First-principles data

We ran HSE06 on WHfVO6 (P2) and found that its net magnetic moment is 0.1 μB per atom.

When Hf3Ti5In2 (C2) is calculated with PET-OMAD-S (machine-learned potential), the transverse speed of sound in a polycrystal is 1.519 km/s and the elastic Debye temperature is 191.8 K.

When InGa2Te2Se (Cm) is calculated with LDA, the calculated band gap is 0.7 eV.

When Ba3SrNb2O9 (P-3m1) (-4.5% biaxial strain in the (10-10) plane, other dimensions held) is calculated with SevenNet-0 (machine-learned potential), the lowest optical phonon at the zone centre (negative if imaginary) is -127.1 cm⁻¹.

When Zn6ZrO8 (Fm-3m) is calculated with optPBE-vdW, the volume is 11 Å³ per atom.

When InCdBiBr4Cl2 (C2) is calculated with HSE06, the volume is 36 Å³ per atom.

We ran PBEsol on RbK2LaI6 (R3) and found that its formation energy is -1.7 eV per atom.

When Ti2Pt2GeSi (P-4m2) is calculated with PBEsol on HSE06 bands + SOC, the electron mobility at 300 K (mean over directions) is 94.85 cm²/(V s), the electron mobility at 300 K (in the basal plane) is 91.40 cm²/(V s), the electron mobility at 300 K (along c) is 101.8 cm²/(V s), the hole mobility at 300 K (mean over directions) is 73.13 cm²/(V s), the hole mobility at 300 K (in the basal plane) is 72.90 cm²/(V s) and the hole mobility at 300 K (along c) is 73.59 cm²/(V s).

When MgSbO3 (R-3) is calculated with LDA, the calculated smallest direct gap is 2.213 eV.

When Ba2SiGeO6 (P21) is calculated with r2SCAN, the volume is 17 Å³ per atom.

When Ba2CaWO6 (C2/m) (-1% uniaxial strain along [001]) is calculated with r2SCAN, the lowest optical phonon at the zone centre (negative if imaginary) is -26.19 cm⁻¹, the mean electronic relative permittivity is 4.180 and the long-wavelength refractive index (mean over directions) is 2.045.

When beta-CoGa (-1% uniaxial strain along [001]) is calculated with r2SCAN (remark: without LO-TO splitting), the highest zone-center phonon frequency is 247 cm⁻¹.